r2SCAN+U, scaled to measurement predicts that cubic Ca₃CdF₈ [No. 221] has a photoluminescence (PL) emission energy of divalent manganese from r2SCAN with a Hubbard U correction of 2.37 eV. HSE06 gives Pt2BrCl3 [Cmc21] a calculated minimum direct energy gap of 2.52 eV and a density ρ of 5.03 g/cm^3. HSE06 gives La2O2(SO4) [C2/c] a high-frequency dielectric constant ε∞ of 3.39, a lowest zone-center optical phonon frequency of 81 cm⁻¹ and a highest zone-centre vibrational frequency including the LO shift of 1239 cm⁻¹. r2SCAN predicts that the (105) surface of LaYMgO4 [I4mm] has a surface energy γ of 1.0 J/m². HSE06 predicts that Li2ZrN2 [P-3m1] has a calculated minimum direct energy gap of 3.54 eV and a calculated band gap with SOC of 2.75 eV. optB86b-vdW gives orthorhombic Cs₂PdBi₂ [No. 64] an average volume per atom of 37 Å³/atom. r2SCAN predicts that the (001) surface of MnPd5Cd4 [P2/m] (remark: on the second side of (001), next to Pd) has a r2SCAN H₂S* dissociation barrier of 0.35 eV and a H₂S dissociation TS energy (r2SCAN) of -0.03 eV. r2SCAN predicts that tetragonal Ru₂AlSi [No. 123] has a density ρ of 8.40 g/cm^3, a decomposition energy ΔEd (compound minus competing phases) of -13 meV per atom, a cohesion energy of 5.98 eV per atom and a density of states at the Fermi energy of 0.41 per eV per atom. r2SCAN predicts that ZnSn(BO3)2 [R-3] has a density ρ of 5.19 g/cm^3, a decomposition energy ΔEd (compound minus competing phases) of 5 meV per atom and a cohesion energy of 5.58 eV per atom. r2SCAN+rVV10 gives Ca3SbTe [P3m1] (remark: the magnetic order is undecided) a magnetic moment per atom of 0.1 Bohr magnetons per atom. r2SCAN+rVV10 gives Ta8W [I4/mmm] a mean linear thermal expansion coefficient at room temperature within the full quasi-harmonic approximation (r2SCAN) of 6.3 ppm/°C and a r²SCAN fraction of the positive part of CTE(300 K) compensated by modes with γi < 0 of 0.00 %. r2SCAN predicts that the (30-31) surface of CaAl3 [P63/mmc] has a surface energy γ of 0.9 J/m².